At the HSE06 level, the (010) face of monoclinic TiAlNb2C4 in C2/m (7.7-Å-thick slab) (remark: doubtful: it includes the strain energy of another functional's geometry) shows a surface energy per unit area of 3.47 J/m2.

According to HSE06, a neutral Na vacancy defect in monoclinic NaIn2GaI4 in P2/m (32 atoms per supercell) (remark: doubtful: the k-mesh, or the interpolation on it, may be too coarse) has a calculated largest gap near E_F of 1.460 eV.

At the PBEsol level, tetragonal Ti2Mo2N3 in I4/mmm shows an elastic constant C33 of 672.3 GPa, an elastic constant C44 of 130.6 GPa, a Hill-averaged Poisson ratio of 0.253, a polycrystalline longitudinal elastic wave velocity v_l of 8.573 km s⁻¹, a transverse acoustic velocity v_T in polycrystalline form of 4.928 km s⁻¹ and an elastic Debye temperature θ_D of 744.5 K.

According to HSE06, Se substituting for Zn (site 2 of 5) in monoclinic ZnS in Cm (1/15 substitution) has a calculated largest gap near E_F of 2.290 eV and a calculated energy of the lowest unoccupied state relative to the highest occupied state of 2.290 eV. Experimentally, undoped ZnS (phase not stated) has a band gap of 3.7 eV (0 K).

According to LDA, the (100) face of tetragonal NpAsS in P4/nmm (9.5-Å-thick slab) has a work function Φ of 4.00 eV.

According to r2SCAN, a neutral Sn-on-Y antisite in YPd2Sn in P63/mmc (32-atom cell) has an avg. 1NN radial relaxation around the defect (+ outward, − inward) of -0.051 Å and a largest displacement magnitude among host-lattice atoms of 0.132 Å.

According to HSE06, monoclinic Mg2AgInS4 in Cm has a unit-cell parameter a of 14.81 Å, a unit cell dimension b of 4.070 Å, a c-axis length of 7.090 Å, a ρ of 3.499 g cm⁻³, a mean NN distance of 2.448 Å and a β (conventional cell) of 117.5 °.

According to HSE12s, Au3In2Bi2 in C2/m has a calculated electronic band gap of 0.00 eV.

At the EAM (force field) level, the (010) face of monoclinic Ta2W4Mo in Cm (4.5-Å-thick slab) shows a surface energy per unit area of 2.35 J/m2.

According to r2SCAN, Ni substituting for Si in tetragonal CaRhSi in P4/nmm (1/8 substitution) has a DOS within ~0.4 eV of E_F of 0.448 states/eV per atom.

According to HSE06, the (110) face of tetragonal Co3PdNi2 in P4/mmm (7.1-Å-thick slab) has a spin polarization near E_F of -3.81 %.

According to HSE06, the (100) face of tetragonal SrAu4ZnIn in I-4m2 (7.1-Å-thick slab) (remark: doubtful: it includes the strain energy of another functional's geometry) has a surface energy per unit area of 0.76 J/m2.

According to HSE06, trigonal AuCu2Sn3 in P-3m1 has a DOS within ~0.4 eV of E_F of 0.272 states/eV per atom.

According to r2SCAN, the (100) surface of Ra2TeF2 in I4/mmm (4.4 Å film) has an IP of 3.44 eV.

At the N12 level, Cu substituting for Ag in CaAg2In5 in Immm (1 in 6) shows a DOS within ~0.4 eV of E_F of 0.334 states/eV per atom.

At the r2SCAN level, the (10-10) face of hexagonal Sc3Pt2Ag3 in P-62m (12.5-Å-thick slab) shows a DOS within ~0.2 eV of E_F of 0.619 states/eV per atom.